Computed values

amorphous WO3 with an OH density of 4.1 nm⁻², as a model of native W oxide, 3-hexyne adsorbed, 1.46 nm² surface unit cell, gas-phase pressure of 10 Pa; transition-state theory on HSE06-D3(BJ)//r²SCAN+rVV10 (remark: not checked against measurements; one patch of a glass that a learned potential made); log10(θ) at adsorption-desorption equilibrium for the intact molecule, 250 °C, reactions ignored -5.6